[r²SCAN+rVV10//rev-vdW-DF2] reaction 1/2 [RhCl(CO)2]2(g) + 1/3 NH3(g) → Rh(s) + 2 CO(g) + 1/6 N2(g) + HCl(g) (remark: this method missed its lab check, putting depositions too far uphill): electronic reaction energy = 2.08 eV, reaction free energy with each gas at 1 bar (200 °C) = 0.33 eV, reaction free energy with each gas at 1 bar (300 °C) = 0.01 eV, reaction free energy with each gas at 1 bar (400 °C) = -0.30 eV